Task: estimate the GGA-PBEsol result for K<sub>4</sub>Ag<sub>2</sub>SbBi [Amm2].
Answer: volume per atom 33.7 Å^3/atom